Calculated properties

Task: estimate the PET-MAD-S 1.6 (machine-learned potential) result for GaVO4 (Pmc21).
Answer: mean atomic volume 11 A^3/atom

Task: estimate the PBE result for TiGeO4 (Cmmm) (-0.8% biaxial strain in the (001) plane) (remark: doubtful).
Answer: direction-averaged optical dielectric constant 6.019 and n$_∞$ (orientational average) 2.453